Task: estimate the rVV10 result for C28H16N2 (C2/c) (at 3 GPa) (remark: without LO-TO splitting).
Answer: ω_max(Γ) 3179 1/cm

Task: estimate the r²SCANh result for Ba3Sc2Bi4 (C2/m).
Answer: calculated band gap 1.00 eV

Task: estimate the r2SCAN result for NiGaGe2O6 (R3) (in the NiGaPb2O6 lattice).
Answer: magnetic moment 0.20 μ_B/atom

Task: estimate the optB88-vdW result for CaLaN (P4/nmm).
Answer: formation energy from the elements -0.96 eV per atom

Task: estimate the PET-OMat-S (machine-learned potential) result for CaNi2Ga (P6_3/mmc).
Answer: mean atomic volume 17.9 Å³ per atom

Task: estimate the r2SCAN result for CaLaIr4As4 (P4/mmm).
Answer: density of states within about 0.2 eV of the Fermi energy 0.458 states/eV per atom

Task: estimate the optB88-vdW result for LaRuPb (P4/nmm) (in the LaRuGe lattice).
Answer: calculated band gap 0.00 eV

Q: What does BEEF-vdW give for Cd4Zn2Se5Te (P3m1)?
A: The formation energy from the elements is -0.58 eV per atom.

Q: What does r2SCAN give for Ca2Pd3AgGa4 (P-4m2) (-0.5% biaxial strain in the (001) plane) (remark: doubtful)?
A: The energy relative to the unstrained structure is 0.204 meV per atom.

Task: estimate the r²SCAN+rVV10 result for MoPt2Te6 (C2/m).
Answer: magnetic moment 0.29 μ_B/atom

Task: estimate the r2SCAN result for Mg2CuInSe4 (P1) (P1 site ordering, fraction of unlike pairs = 50%).
Answer: mean atomic volume 25.4 Å³ per atom

Task: estimate the LDA result for RhCuAl3 (I4mm).
Answer: density of states within about 0.2 eV of the Fermi energy 0.391 states/eV per atom

Q: What does LDA give for ZrTa2Fe3 (P4/mmm) (spins alternating (110) planes)?
A: The density of states within about 0.4 eV of the Fermi energy is 1.122 states/eV per atom and the maximum site-projected spin moment is 0.565 μB.

Task: estimate the HSE12s result for MnNiS2O8 (P-3m1).
Answer: magnetic moment 0.58 μ_B/atom

Task: estimate the BEEF-vdW result for CaCoS2O8 (C2/m).
Answer: magnetic moment 0.25 μ_B/atom

Q: What does HSE06 give for lead metastannate (R-3)?
A: The E_onset (α = 10 μm⁻¹) is 4.225 eV, the reflectance R at λ = 589 nm is 13.19 %, the optical constant n at 589 nm is 2.141, the extinction coefficient k at 589 nm is 0.000, the optical constant n at 193 nm is 2.002 and the extinction coefficient k at 193 nm is 1.232.

Task: estimate the HSE06+D3(BJ) result for C4H8I4Sn (P-421c) (at 1.5 GPa).
Answer: calculated direct band gap 4.100 eV

Task: estimate the r2SCAN result for Pt2Co2GeSi3 (Pm) (+1.8% shear strain between [001] and [010]).
Answer: density of states within about 0.2 eV of the Fermi energy 0.202 states/eV per atom, energy relative to the unstrained structure 1.637 meV per atom and shear stress τ 2.138 GPa

Task: estimate the r2SCAN result for Sr2NF (Fd-3m).
Answer: mean atomic volume 18.9 Å³ per atom

Q: What does r2SCAN give for AlB2-type niobium diboride (P6/mmm)?
A: The mean atomic volume is 9.2 Å³ per atom.

Q: What does HSE06 give for RbBe4As3 (P4/mmm) (in the CsBe4As3 lattice)?
A: The electron band mass is 0.38 mₑ.

Task: estimate the HSE06 result for YGe3 (Cmcm) (8 GPa).
Answer: calculated band gap 0.00 eV

Q: What does r2SCAN give for CsKNaP (P-3m1) (remark: without LO-TO splitting)?
A: The ω_max(Γ) is 182 1/cm.

Q: What does EAM (force field) give for Co5Pd4Ni (P3m1)?
A: The GH is 56.05 GPa, the E_Hill is 151.7 GPa, the elastic stiffness c11 is 263.3 GPa, the elastic stiffness c12 is 154.6 GPa, the elastic stiffness c13 is 115.4 GPa and the elastic stiffness c33 is 261.4 GPa.